Simulation summary

splitting of CCHCCHCO* into co-products CHCCHC* and CO* on the (0001) face of ruthenium by non-spin-polarized r²SCAN+rVV10//rev-vdW-DF2 (remark: the same calculation in rev-vdW-DF2 missed its lab check; these minima needn't be the lowest) -> E_a (forward, from the last local minimum before the TS) 0.654 eV, transition-state energy relative to the local minimum just after it on the reaction path 1.371 eV
dissociation of adsorbed MoI₃ into adsorbed MoI₂ and I on Mo(111) by non-spin-polarized r²SCAN+rVV10//rev-vdW-DF2 in VASP (remark: the same calculation in rev-vdW-DF2 missed its lab check; these minima needn't be the lowest) -> E_a (forward, from the last local minimum before the TS) 0.383 eV, transition-state energy relative to the local minimum just after it on the reaction path 0.031 eV
MoBr₂(ads) → MoBr(ads) + Br(ads) on Mo₃Si(110) by non-spin-polarized r²SCAN+rVV10//rev-vdW-DF2 in VASP (remark: the same calculation in rev-vdW-DF2 missed its lab check; these minima needn't be the lowest) -> E_a (forward, from the last local minimum before the TS) 0.450 eV, transition-state energy relative to the local minimum just after it on the reaction path 0.108 eV
CH₂C(ads) → CHC(ads) + H(ads) on NiSi₂(111) by non-spin-polarized r²SCAN+rVV10//rev-vdW-DF2 (remark: the same calculation in rev-vdW-DF2 missed its lab check; these minima needn't be the lowest) -> E_a (forward, from the last local minimum before the TS) 1.040 eV, transition-state energy relative to the local minimum just after it on the reaction path 0.825 eV
breakup of surface-bound Al(C₂H₅)(CH₃O) into adsorbed Al(CH₃O) and C₂H₅ fragments on the (110) face of Al₃Ta by non-spin-polarized r²SCAN+rVV10//rev-vdW-DF2 (remark: the same calculation in rev-vdW-DF2 missed its lab check; these minima needn't be the lowest) -> E_a (forward, from the last local minimum before the TS) 1.042 eV, transition-state energy relative to the local minimum just after it on the reaction path 0.122 eV
SiHBr(ads) → SiBr(ads) + H(ads) on ZrSi₂(021) by non-spin-polarized r²SCAN+rVV10//rev-vdW-DF2 (remark: the same calculation in rev-vdW-DF2 missed its lab check; these minima needn't be the lowest) -> E_a (forward, from the last local minimum before the TS) 0.271 eV, transition-state energy relative to the local minimum just after it on the reaction path 0.191 eV
SiClI₂(ads) → SiI₂(ads) + Cl(ads) on CoSi(100) by non-spin-polarized r²SCAN+rVV10//rev-vdW-DF2 in VASP (remark: the same calculation in rev-vdW-DF2 missed its lab check; these minima needn't be the lowest) -> E_a (forward, from the last local minimum before the TS) 0.207 eV, transition-state energy relative to the local minimum just after it on the reaction path 0.346 eV
breakup of surface-bound Ni(CO)₃ into adsorbed Ni(CO)₂ and CO fragments on the (111) face of NiSi by non-spin-polarized r²SCAN+rVV10//rev-vdW-DF2 in VASP (remark: the same calculation in rev-vdW-DF2 missed its lab check; these minima needn't be the lowest) -> E_a (forward, from the last local minimum before the TS) -0.001 eV, transition-state energy relative to the local minimum just after it on the reaction path 0.227 eV